Simulation summary

formula & space group & case & method & calculated lowest dipole-allowed excitonic transition energy (using the G_0W_0 gap) [eV] \\
\hline
cubic K$_{2}$GeF$_{6}$ & - & gap: G0W0 & the Bethe-Salpeter equation (on r²SCAN's bands, from G0W0's gap) & 9.73 \\
Cs$_{2}$TlAlF$_{6}$ & Fm-3m & gap: G0W0 & the Bethe-Salpeter equation (on r²SCAN's bands, from G0W0's gap) & 7.41 \\